Computed values

| Crystal | Symmetry | Theory | Result |
|---|---|---|---|
| As1 Ca3 Pt8 | R3m, #160 | r2SCAN | bare conduction-electron plasma energy Ep 2.94 eV; lowest of the three principal unscreened plasma energies 2.71 eV; −ε1/ε2 at 633 nm 0.05; solar absorptivity of the opaque material 40 %; visible transmittance T_vis at a film thickness of 10 nm 22 %; bandwidth of hyperbolic dispersion 0.00 eV |
| Y2AlSi3 | Fmmm | r2SCAN | bare conduction-electron plasma energy Ep 4.88 eV; lowest of the three principal unscreened plasma energies 4.00 eV; energy of the lowest plasmon mode 15.45 eV; −ε1/ε2 at 633 nm 0.40; solar absorptivity of the opaque material 36 %; visible transmittance T_vis at a film thickness of 10 nm 22 % |
| S7 Sc1 Y4 | Cm, #8 | r2SCAN | bare conduction-electron plasma energy Ep 2.08 eV; lowest of the three principal unscreened plasma energies 0.81 eV; energy of the lowest plasmon mode 1.21 eV; onset of interband transitions 0.93 eV; photon-energy span of the clear window above the plasmon 0.00 eV; solar absorptivity of the opaque material 77 % |
| Mg2 Sn2 Sr1 | P2₁/m, #11 | r2SCAN | bare conduction-electron plasma energy Ep 2.69 eV; lowest of the three principal unscreened plasma energies 0.61 eV; energy of the lowest plasmon mode 11.62 eV; solar absorptivity of the opaque material 48 %; visible transmittance T_vis at a film thickness of 10 nm 19 %; bandwidth of hyperbolic dispersion 0.16 eV |
| Ga1 S2 Se3 Y6 | C2/m, #12 | r2SCAN | bare conduction-electron plasma energy Ep 4.13 eV; lowest of the three principal unscreened plasma energies 3.61 eV; energy of the lowest plasmon mode 16.78 eV; −ε1/ε2 at 633 nm 0.00; solar absorptivity of the opaque material 55 %; visible transmittance T_vis at a film thickness of 10 nm 55 % |
| Hf1 Mg2 N6 Zr3 | C2/m, #12 | r2SCAN | bare conduction-electron plasma energy Ep 4.95 eV; lowest of the three principal unscreened plasma energies 4.73 eV; energy of the lowest plasmon mode 1.91 eV; photon-energy span of the clear window above the plasmon 0.49 eV; solar absorptivity of the opaque material 49 %; visible transmittance T_vis at a film thickness of 10 nm 88 % |
| C1 Ni1 Pt1 Sc2 | P4/mmm, #123 | r2SCAN | bare conduction-electron plasma energy Ep 3.92 eV; lowest of the three principal unscreened plasma energies 3.51 eV; energy of the lowest plasmon mode 10.75 eV; solar absorptivity of the opaque material 44 %; visible transmittance T_vis at a film thickness of 10 nm 28 %; bandwidth of hyperbolic dispersion 0.00 eV |
| Au5 Ba1 La4 | P4/mmm, #123 | r2SCAN | bare conduction-electron plasma energy Ep 4.36 eV; lowest of the three principal unscreened plasma energies 3.39 eV; energy of the lowest plasmon mode 10.11 eV; −ε1/ε2 at 633 nm 0.42; solar absorptivity of the opaque material 39 %; visible transmittance T_vis at a film thickness of 10 nm 42 % |